Co5MoWTi (Amm2) by GGA-PBEsol => formation energy -0.09 eV atom⁻¹
Hg4SSe3 (Amm2) by PET-OMat-S (machine-learned potential) => formation energy -0.17 eV atom⁻¹
VMoSiC3 (P3m1) by BLYP (remark: doubtful: it includes the strain energy of another functional's geometry) => formation energy 0.06 eV atom⁻¹
Ru2Te3 (R-3) by r²SCAN => formation energy -0.17 eV atom⁻¹
SnSr2Sb2 (Immm) by BLYP (remark: doubtful: it includes the strain energy of another functional's geometry) => formation energy -0.77 eV atom⁻¹
In2LaKCl6 (R3) by HSE06 => formation energy -1.79 eV atom⁻¹
NbHf2Se3Te3 (P3m1) by r2SCAN+rVV10 => formation energy -1.05 eV atom⁻¹
Ga3ZnAu2 (Pn-3m) by HSE06 (remark: doubtful: it includes the strain energy of another functional's geometry) => formation energy -0.21 eV atom⁻¹
Hf3CrSc3N8 (R-3m) by BLYP (remark: doubtful: it includes the strain energy of another functional's geometry) => formation energy -1.82 eV atom⁻¹
Pt3Zr3Ge2Si (P-62m) by HSE06 => formation energy -1.16 eV atom⁻¹
Ga2CuHf6 (P-62m) by mBEEF => formation energy -0.31 eV atom⁻¹
AlGa2P3 (F222) by GGA-PBEsol => formation energy -0.06 eV atom⁻¹
Pb2Hg2SSe3 (R3m) by GGA-PBEsol => formation energy -0.22 eV atom⁻¹
Ni7Pt3Fe2 (C2/m) by optB86b-vdW (remark: doubtful: it includes the strain energy of another functional's geometry) => formation energy -0.12 eV atom⁻¹
CdNi6Mn (P-6m2) by GGA-PBEsol => formation energy 0.06 eV atom⁻¹
Co2HfMg (Fm-3m) by GGA-PBEsol => formation energy -0.23 eV atom⁻¹
AlSbSe (Cm) by rev-vdW-DF2 => formation energy -0.47 eV atom⁻¹
Zr2Ba2S5 (P4/mmm) by LDA (remark: doubtful: it includes the strain energy of another functional's geometry) => formation energy -1.89 eV atom⁻¹
InAlSe2 (I-42d) by HSE06 => formation energy -0.71 eV atom⁻¹
Heusler TiPd2Al (Fm-3m) by LDA (remark: doubtful: it includes the strain energy of another functional's geometry) => formation energy -0.77 eV atom⁻¹
C2H6Zn (P21/c) by r2SCAN+D3(BJ) => formation energy -0.08 eV atom⁻¹
Ga3AlAsBi3 (Pmm2) by WC (remark: doubtful: it includes the strain energy of another functional's geometry) => formation energy -0.03 eV atom⁻¹
BaSr3O3 (Ima2) by r²SCAN => formation energy -2.34 eV atom⁻¹
GaB4P5 (R3m) by GGA-PBEsol => formation energy -0.27 eV atom⁻¹
Hg4CdS2Se3 (Imm2) by r2SCAN+rVV10 => formation energy -0.34 eV atom⁻¹
Ti2PtPd (Pm) by GGA-PBEsol => formation energy -0.77 eV atom⁻¹
RbKSnCl6 (I-4) by LAK => formation energy -1.81 eV atom⁻¹
Al8NbTi3 (Cm) by GGA-PBEsol => formation energy -0.42 eV atom⁻¹
SrAg2Al2 (P4/nmm) by PET-MAD-S 1.6 (machine-learned potential) => formation energy -0.26 eV atom⁻¹
Nb6ZrC2N5 (Imm2) by SevenNet-0 (machine-learned potential) => formation energy -0.93 eV atom⁻¹
trinickel tetraselenide (Ni3Se4) (R-3m) by vdW-DF-cx (remark: doubtful: it includes the strain energy of another functional's geometry) => formation energy -0.17 eV atom⁻¹
Mg2Pb3S5 (I4/mmm) by optB88-vdW (remark: doubtful: it includes the strain energy of another functional's geometry) => formation energy -1.01 eV atom⁻¹